Computed values

Ni4Zn, (110) film, about 12 Å thick ({210} on the underlying cubic axes); HISS; total magnetic moment per atom: 0.68 Bohr magnetons per atom